Simulation summary

At the rev-vdW-DF2 level, HCO(ads) on O-precovered Ru(0001) with an O areal density of 9.8 × 10^14 cm⁻² (slab cell with a surface area of 1.02 nm²) shows a shortest bond from adsorbate C to surface Ru of 2.16 Å, a shortest bond from adsorbate O to surface Ru of 2.08 Å, a C-H bond length within the adsorbate of 1.11 Å and a C-O bond length within the adsorbate of 1.28 Å.